Calculated properties

Formula, Space group, System, Method, Remark, Result
triclinic CsGaCl3 (cesium gallium chloride), P-1, "(010) slab, 19.9 Å slab", SevenNet-l3i5 (machine-learned potential), -, surface energy 0.07 J/m2
orthorhombic BeHgZnS3 (beryllium mercury zinc sulfide), Imm2, "Sb on the S site (Sb_S) (next to 2 Be), 1 of 15 replaced", PBEsol, -, net spin moment of the cell 1 μB; largest spin moment on one atom 0.142 μB
monoclinic HfSn3S5Se3, Pm, "Pb on the Sn site (Pb_Sn) (site 2 of 3), 1 of 9 replaced", r²SCAN+D3(BJ), -, calculated widest gap near the Fermi level 0.645 eV; calculated gap between filled and empty levels 0.645 eV
hexagonal Mo3VTe8 (molybdenum vanadium telluride), P-6m2, -, r²SCAN+rVV10, -, largest spin moment on one atom 1.234 μB
monoclinic Al3BP4, Cm, -, r2SCAN, -, calculated band gap 1.37 eV
InSnI3, C2/m, "(110) surface, 8.6 Å film", HISS+SOC, -, calculated band gap 2.79 eV
orthorhombic RbCa2Cl5 (rubidium calcium chloride), Immm, "(100) slab, 10.5 Å slab", BLYP+D3(BJ), doubtful: it includes the strain energy of another functional's geometry, surface energy 0.58 J/m2
tetragonal YZr4N4 (yttrium zirconium nitride), I4/m, "(001) slab, 9.1 Å slab", r²SCAN+D3(BJ)-ATM, -, density of states within about 0.2 eV of the Fermi level 0.478 states/eV per atom
cubic intermetallic TaNiCuZn, F-43m, "Au on the Zn site (Au_Zn), 1 of 8 replaced", rev-vdW-DF2, -, density of states within about 0.4 eV of the Fermi level 0.486 states/eV per atom
intermetallic PtCuAl, -, "(110) slab, with a thickness of about 8 Å", r2SCAN, -, work function 4.57 eV
monoclinic LaSbO4 (lanthanum orthoantimonate), C2/c, "Ba on the La site (Ba_La), 1 of 8 replaced", PBEsol, -, substitution energy 4.32 eV
monoclinic intermetallic Mo12PtAg2Al, P2/m, "neutral Mo-on-Ag antisite (Mo_Ag) (site 2 of 2), 32-atom host supercell", r²SCAN+rVV10, -, density of states within about 0.4 eV of the Fermi level 0.739 states/eV per atom
rhombohedral MnBi2GeS6, R3, "Sb on the Bi site (Sb_Bi) (site 1 of 2), 1 of 6 replaced", r2SCAN, not the ground state; doubtful, net spin moment of the cell 15 μB; largest spin moment on one atom 4.352 μB
hexagonal intermetallic Mg6MnGa2, P-62m, "(10-10) slab, 6.9 Å slab", r2SCAN, not the ground state, calculated band gap 0.00 eV
trigonal RaCd2P2 (radium cadmium phosphide), P-3m1, -, PET-MAD-S 1.6 (machine-learned potential), -, energy of formation -0.62 eV/atom
monoclinic InGa3Te2Se2, Cm, "2D slab, 1-layer", HSE06+D3, doubtful, ionization energy 5.75 eV